a-SiO2 with a surface OH coverage of 4.1 per nm², bis(hexafluoroacetylacetonato)copper adsorbed on a full inhibitor layer of (dimethylamino)trimethylsilane (bound by SiMe3(NMe2) + H* → SiC3H9* + C2H7N; 2.8 per nm²), 1.45 nm² periodic slab model by optB88-vdW//r2SCAN+rVV10 (remark: not checked against measurements; crowded by its periodic images; one patch of a glass that a learned potential made; the slab has a lower form) => adsorption energy for molecular (undissociated) adsorption, negative if favorable -1.16 eV
bare TiN(100) slab, H2 adsorbed on a full inhibitor layer of 1,3-dimethylimidazol-2-ylidene (bound by IMe → C5H7N2* + ½ H2; 3.4 per nm²), 1.78 nm² periodic slab model by RPBE//r2SCAN+rVV10 (remark: r2SCAN+rVV10 missed its lab check on layers' densities and losses) => adsorption energy for molecular (undissociated) adsorption, negative if favorable 0.03 eV
bare Cu(111), bis(hexafluoroacetylacetonato)copper adsorbed on a full inhibitor layer of butanethiol (bound by BuSH → C4H9S* + ½ H2; 6.1 per nm²), 1.48 nm² cell by optB88-vdW//r2SCAN+rVV10 (remark: not checked against measurements) => adsorption energy for molecular (undissociated) adsorption, negative if favorable -1.50 eV
clean tungsten (110) surface, HfCl4 adsorbed on a full inhibitor layer of FC6H4NH2 (bound by FC6H4NH2 → C6H5NF* + ½ H2; 2.7 per nm²), 1.48 nm² periodic slab model by optB88-vdW//r2SCAN+rVV10 (remark: not checked against measurements) => adsorption energy for molecular (undissociated) adsorption, negative if favorable -0.58 eV